Computed values

At the harmonic transition-state theory on r2SCAN+rVV10//rev-vdW-DF2 level, the reaction Ru(Me-amd)* + O* → Ru(CH3NC(CH3)NCH2)* + OH* on Ru(0001) (Me-amd: N,N'-dimethylacetamidinate) (remark: the same calculation in rev-vdW-DF2 missed its lab check on barriers; the barrier may be too low, as DFT didn't follow the whole path) shows a log10(kf/s⁻¹) at 200 °C, per site at unit coverages of -4.3, a log10(kf/s⁻¹) at 300 °C, per site at unit coverages of -1.0, a log10(kf/s⁻¹) at 400 °C, per site at unit coverages of 1.3 and a log10(k_rev/s⁻¹) at 300 °C, per site at unit coverages of 0.3.

According to harmonic transition-state theory on optB88-vdW//rev-vdW-DF2, *CH3NHCH2 → *CH3NHCH + *H over Mo(110) (remark: the same calculation in rev-vdW-DF2 missed its lab check on barriers) has a log10 of the forward rate constant in s⁻¹ at 200 °C of 8.0, a log10 of the forward rate constant in s⁻¹ at 300 °C of 8.9, a log10 of the forward rate constant in s⁻¹ at 400 °C of 9.5 and a log10(k_rev/s⁻¹) at 300 °C, per site at unit coverages of 5.1.

According to harmonic transition-state theory on r2SCAN+rVV10//rev-vdW-DF2, RhCl(CO)2* dissociation into RhCl(CO)* and CO* on Rh(111) with 4.0 preadsorbed NH per nm² (surface cell area 1.01 nm²) (remark: the same calculation in rev-vdW-DF2 missed its lab check on clean surfaces' barriers; the barrier may be too high, as the path starts above the reactants' lowest state; the layer rearranges into a higher form than its reference, and a lower one may exist; the saddle is mainly another motion than the bond's breaking; the slab's lower magnetic state isn't used; may be too fast, as any rise to the separated fragments isn't counted) has a log10 of the forward rate constant in s⁻¹ at 200 °C of 8.4, a log10 of the forward rate constant in s⁻¹ at 300 °C of 9.2, a log10 of the forward rate constant in s⁻¹ at 400 °C of 9.7 and a common logarithm of the reaction probability per surface collision from the gas phase at 300 °C, layer blocking not included of 0.0.